formula & space group & system & method & remark & result \\
\hline
trigonal Ag2SnBi & P3m1, #156 & - & SevenNet-l3i5 (machine-learned potential) & - & elastic constant C11 49.06 GPa; elastic constant C12 75.34 GPa; elastic constant C13 47.56 GPa; elastic constant C33 89.48 GPa; elastic constant C44 17.92 GPa \\
CdHgZn4O6 & P3m1 & - & MACE-MPA-0+D3(BJ) (machine-learned potential) & - & elastic constant C11 143.5 GPa; elastic constant C12 90.21 GPa; elastic constant C13 91.04 GPa; elastic constant C33 206.8 GPa; elastic constant C44 -0.79 GPa \\
tetragonal CdGa2 & I4/mmm, #139 & - & SevenNet-l3i5 (machine-learned potential) & - & elastic constant C11 39.19 GPa; elastic constant C12 51.80 GPa; elastic constant C13 44.42 GPa; elastic constant C33 51.03 GPa; elastic constant C44 -0.89 GPa \\
Sc2Hf3Fe & P63/mmc & - & SevenNet-l3i5 (machine-learned potential) & - & elastic constant C11 136.1 GPa; elastic constant C12 73.88 GPa; elastic constant C13 55.42 GPa; elastic constant C33 133.5 GPa; elastic constant C44 -5.21 GPa \\
rhombohedral rubidium tribromide & R-3m, #166 & - & DFT-PBEsol & - & elastic constant C11 8.26 GPa; elastic constant C12 7.51 GPa; elastic constant C13 7.03 GPa; elastic constant C33 14.83 GPa; elastic constant C44 0.09 GPa \\
cubic Zn6NPBi2 & Fm-3m, #225 & - & PET-OMat-S (machine-learned potential) & - & elastic constant C11 68.21 GPa; elastic constant C12 62.73 GPa; elastic constant C44 -5.74 GPa \\
trigonal Mg2TaO3 & P-3m1, #164 & - & SevenNet-0 (machine-learned potential) & - & elastic constant C11 287.1 GPa; elastic constant C12 196.2 GPa; elastic constant C13 110.7 GPa; elastic constant C33 314.1 GPa; elastic constant C44 12.97 GPa \\
hexagonal ZrNbGa4 & P6/mmm, #191 & - & DFT-PBEsol & doubtful: the cell is unstable against strain in DFT & elastic constant C11 87.81 GPa; elastic constant C12 180.1 GPa; elastic constant C13 102.5 GPa; elastic constant C33 196.6 GPa; elastic constant C44 82.89 GPa \\
rhombohedral Fe2NiB3 & R32, #155 & - & DFT-r2SCAN & doubtful: the cell is unstable against strain in DFT & elastic constant C11 251.3 GPa; elastic constant C12 307.3 GPa; elastic constant C13 222.4 GPa; elastic constant C33 558.8 GPa; elastic constant C44 191.3 GPa \\
ScV2 & P6/mmm & - & SevenNet-l3i5 (machine-learned potential) & - & elastic constant C11 -166.0 GPa; elastic constant C12 455.9 GPa; elastic constant C13 78.76 GPa; elastic constant C33 175.3 GPa; elastic constant C44 30.25 GPa \\
Co2NiPt2 & R3m & - & PET-OMat-S (machine-learned potential) & doubtful: the cell is unstable against strain in DFT & elastic constant C11 299.3 GPa; elastic constant C12 159.6 GPa; elastic constant C13 119.7 GPa; elastic constant C33 345.9 GPa; elastic constant C44 -0.10 GPa \\
rhombohedral Au2AgSn & R3m, #160 & - & SevenNet-0 (machine-learned potential) & - & elastic constant C11 69.05 GPa; elastic constant C12 71.41 GPa; elastic constant C13 53.35 GPa; elastic constant C33 79.64 GPa; elastic constant C44 -11.57 GPa \\
YBiO4 & I41/amd & - & DFT-PBEsol & doubtful: the cell is unstable against strain in DFT & elastic constant C11 187.4 GPa; elastic constant C12 50.00 GPa; elastic constant C13 87.88 GPa; elastic constant C33 276.0 GPa; elastic constant C44 45.09 GPa \\
rhombohedral Rb3NbSeTe3 & R3m, #160 & - & PET-OMat-S (machine-learned potential) & - & elastic constant C11 12.24 GPa; elastic constant C12 8.62 GPa; elastic constant C13 7.53 GPa; elastic constant C33 19.58 GPa; elastic constant C44 4.72 GPa \\
tetragonal HgNiC4N4S4 & I-4, #82 & - & MACE-MPA-0 (machine-learned potential) & - & elastic constant C11 20.33 GPa; elastic constant C12 -2.18 GPa; elastic constant C13 2.54 GPa; elastic constant C33 6.02 GPa; elastic constant C44 -3.13 GPa \\
tetragonal Zr4PdNi & I422, #97 & - & PET-OMat-S (machine-learned potential) & - & elastic constant C11 149.0 GPa; elastic constant C12 115.4 GPa; elastic constant C13 84.89 GPa; elastic constant C33 162.5 GPa; elastic constant C44 29.09 GPa \\
Zn4P & Pm-3m & - & PET-OMAD-S (machine-learned potential) & - & elastic constant C11 129.7 GPa; elastic constant C12 22.07 GPa; elastic constant C44 -9.28 GPa \\
rhombohedral sodium trichloride & R-3m, #166 & - & PET-OMAD-S (machine-learned potential) & - & elastic constant C11 14.07 GPa; elastic constant C12 10.20 GPa; elastic constant C13 14.51 GPa; elastic constant C33 55.93 GPa; elastic constant C44 1.59 GPa \\
tetragonal Gd2NBi & P4/nmm, #129 & - & SevenNet-l3i5 (machine-learned potential) & - & elastic constant C11 73.88 GPa; elastic constant C12 119.3 GPa; elastic constant C13 34.34 GPa; elastic constant C33 126.1 GPa; elastic constant C44 12.58 GPa \\
RbTaI6 & R-3m & - & PET-MAD-S 1.6 (machine-learned potential) & doubtful: it relaxed to a cell whose proportions differ from the given one's by over 8% & elastic constant C11 10.67 GPa; elastic constant C12 12.17 GPa; elastic constant C13 7.37 GPa; elastic constant C33 24.65 GPa; elastic constant C44 5.39 GPa \\
trigonal Hf2TaV3C4 & P-3m1, #164 & - & MACE-MPA-0 (machine-learned potential) & - & elastic constant C11 320.1 GPa; elastic constant C12 93.16 GPa; elastic constant C13 88.47 GPa; elastic constant C33 381.6 GPa; elastic constant C44 -319.6 GPa \\
trigonal La2NOCl & P3m1, #156 & fixed Ac2NOCl cell & SevenNet-l3i5 (machine-learned potential) & - & elastic constant C11 70.27 GPa; elastic constant C12 31.20 GPa; elastic constant C13 12.42 GPa; elastic constant C33 37.87 GPa; elastic constant C44 1.07 GPa \\
trigonal PbCdTe2 & P3m1, #156 & - & PET-MAD-S 1.6 (machine-learned potential) & - & elastic constant C11 40.88 GPa; elastic constant C12 22.02 GPa; elastic constant C13 21.16 GPa; elastic constant C33 46.29 GPa; elastic constant C44 -8.28 GPa \\
rhombohedral V6NO & R-3, #148 & - & DFT-r2SCAN & doubtful: the cell is unstable against strain in DFT & elastic constant C11 -325.4 GPa; elastic constant C12 848.5 GPa; elastic constant C13 164.5 GPa; elastic constant C33 382.2 GPa; elastic constant C44 -670.8 GPa \\
hexagonal Fe3Pt2 & P6_3/mmc, #194 & - & DFT-PBEsol & doubtful: the cell is unstable against strain in DFT & elastic constant C11 124.7 GPa; elastic constant C12 160.3 GPa; elastic constant C13 164.4 GPa; elastic constant C33 260.6 GPa; elastic constant C44 20.78 GPa \\
tetragonal PbGeAs2 & I-42d, #122 & - & MACE-MPA-0 (machine-learned potential) & doubtful: it relaxed to a cell whose proportions differ from the given one's by over 8% & elastic constant C11 87.54 GPa; elastic constant C12 51.60 GPa; elastic constant C13 32.37 GPa; elastic constant C33 26.58 GPa; elastic constant C44 9.29 GPa \\
rhombohedral Ag2ZrWO6 & R3, #146 & - & CHGNet 0.3.0+D3(BJ) (machine-learned potential) & - & elastic constant C11 145.8 GPa; elastic constant C12 108.9 GPa; elastic constant C13 53.10 GPa; elastic constant C33 49.50 GPa; elastic constant C44 -4.06 GPa \\
RbK4CuSb2 & R-3m & - & DFT-HSE06 & doubtful: the differences between the cells may be largely numerical noise or rounding & elastic constant C11 37.09 GPa; elastic constant C12 16.50 GPa; elastic constant C13 6.67 GPa \\
trigonal CsAgPtF6 & P312, #149 & - & PET-MAD-S 1.6 (machine-learned potential) & - & elastic constant C11 33.79 GPa; elastic constant C12 31.25 GPa; elastic constant C13 17.35 GPa; elastic constant C33 27.02 GPa; elastic constant C44 9.48 GPa \\
hexagonal lutetium trifluoride & P6_3/m, #176 & fixed NpF3 cell & PET-OMat-S+D3(BJ) (machine-learned potential) & - & elastic constant C11 71.70 GPa; elastic constant C12 13.12 GPa; elastic constant C13 24.11 GPa; elastic constant C33 10.91 GPa; elastic constant C44 1.51 GPa \\
cubic Cr3Pd & Pm-3n, #223 & - & SevenNet-0 (machine-learned potential) & - & elastic constant C11 351.9 GPa; elastic constant C12 166.9 GPa; elastic constant C44 -15.68 GPa \\
tetragonal CoAl2 & I4/mmm, #139 & - & EAM (force field) & doubtful: it relaxed to a cell whose proportions differ from the given one's by over 8% & elastic constant C11 41.93 GPa; elastic constant C12 81.02 GPa; elastic constant C13 66.77 GPa; elastic constant C33 152.9 GPa; elastic constant C44 35.65 GPa \\